DFT results

crystal, space group, functional, mean free path of electrons at 300 K [nm]
Zr₃B₂N₂, R3̄m, "phonons alone in PBEsol, at 300 K", 13.8
AuTh₂N₂, I4/mmm, "phonons alone in PBEsol, at 300 K", 10.5